First-principles data

When randomly distributed substitutional Ru on W sites in cubic wolfram (Im-3m, cubic) (6.0 per 100 lattice sites) is calculated with DFT-PBEsol, the typical Ru–Ru nearest-neighbor distance is 3.14 Å, the typical shortest Ru–W distance for each Ru atom is 2.68 Å and the typical W–W nearest-neighbor distance is 2.70 Å.